With DFT-HSE06, we obtain for Ge on Al's site next to Si on Al's site in wurtzite AlN [P63mc] (charge -1, spin 1/2, about Cs symmetry, nucleus: Ge with 2 N at 2.03 Å, part of the defect and with the most spin) (remark: this charge is never the stable one; the isotropic part lacks core polarization) a principal ⁷³Ge hyperfine value (smallest in size) of -22.1 MHz, a principal ⁷³Ge hyperfine value (middle in size) of 60.9 MHz and a principal ⁷³Ge hyperfine value (largest in size) of 62.2 MHz.